DFT results

Task: estimate the B3LYP-D4/C-PCM with no outer waters result for aqueous [Au(C2H4NO2)(H2O)] (linear, singlet, ligand bound by 1 amine N; ligand, in any protonation state: glycinate).
Answer: Au–N(amine) bond length 2.045 Å and Au–Ow bond distance 2.096 Å